DFT results

With r2SCAN+rVV10, we obtain for CsLiPbSe2 in C2/m, No. 12 an electron mass parallel to the b-axis of 0.23 mₑ, an electron m* at 27° relative to [101] of 0.83 mₑ and an electron m* at 3° relative to [10−1] of 1.2 mₑ.

Calculations on Ba2InSn8 in P-1, No. 2 with r²SCAN yield an E_f of -0.3 eV per atom.

Calculations on recoil-free γ-ray resonance absorption by tin-119 in Rb2BaSnSe4 in I-42m, No. 121 with r2SCAN+rVV10 yield a δ_IS (Sn, rel. to CaSnO3 or SnO2) of 1.51 mm/s, a quadrupole splitting (QS) at the Sn site of 0.05 mm/s, an electric field gradient V_zz at Sn of -0.55 ×10²¹ V/m² and a η_Q(Sn) of 0.00.

With r²SCAN, we obtain for Ca3Ag4Ge4 in Immm, No. 71 a real part of the dielectric function at 633 nm of 3.3 and an imaginary permittivity ε″ at 633 nm of 7.5.

Calculations on Sr6BiO8 in Fm-3m, No. 225 with r²SCAN yield a local magnetic moment on Bi of 0.08 Bohr magnetons.

With HSE06, we obtain for W3MoTe2Se6 in P-6m2, No. 187 a calculated E_gap of 0.9 eV.

With r²SCAN, we obtain for Y2CuAgGa2 in P3m1, No. 156 a colour parameter L* of 79, an a* of -2, a b* value of 18 and a CIELAB chroma of 18.

With r2SCAN+rVV10, we obtain for PbCe4S8 in C2/m, No. 12 a 6s-projected local density of states at the Fermi level per eV per lead atom of 0.009, a 6p-projected local density of states at the Fermi level per eV per lead atom of 0.020, a 5d-projected local density of states at the Fermi level per eV per cerium atom of 0.012, a 4f-projected local density of states at the Fermi level per eV per cerium atom of 5.10 and a 3p-projected local density of states at the Fermi level per eV per sulfur atom of 0.015.

Calculations on calcium diformate (C2H2CaO4) in P4_32_12, No. 96 with r2SCAN+rVV10 yield a stiffness matrix element C11 of 115 GPa, a stiffness matrix element C12 of 10.9 GPa, a stiffness matrix element C13 of 20.9 GPa, a stiffness matrix element C33 of 36.9 GPa, a stiffness matrix element C44 of 7.2 GPa and a stiffness matrix element C66 of 3.7 GPa.

With r²SCAN, we obtain for Pd5SnBi in P4/mmm, No. 123 a number of 4d electrons per palladium atom in filled states of 9.4, a Pd 4d-band center vs. E_F (occupied states) of -3.11 eV, a number of 5s electrons per tin atom in filled states of 1.4, a Sn 5s-band center vs. E_F (occupied states) of -8.17 eV, a number of 5p electrons per tin atom in filled states of 2.5 and a Sn 5p-band center vs. E_F (occupied states) of -4.38 eV.

Calculations on Sc3Pd2Pt in P4/mmm, No. 123 with r²SCAN yield a compression modulus of 131 GPa.

Calculations on CsSrSbCl6 in P312, No. 149 with r2SCAN+rVV10 shifted to the HSE06 gap yield a n(E ⊥ c) at 589 nm of 1.82 and a n_c(589 nm) of 1.80.